Simulation summary

Task: estimate the DFT-LDA result for Sn-doped rutile TiO2 (7 Sn replacing Ti in 8 formula units) (one special quasirandom structure, stress-free) (remark: not checked against measurements).
Answer: total energy minus that of 0.125 rutile TiO2 and 0.875 rutile SnO2 combined 43.9 meV per formula unit